Simulation summary

rev-vdW-DF2 gives the dissociation of adsorbed CH3C(O)2CHC(CH3)O into adsorbed acetylacetonate and adsorbed O on Rh(100) (acac: acetylacetonate) (remark: not checked against measurements) a ΔE_rxn (species adsorbed separately) of -0.57 eV.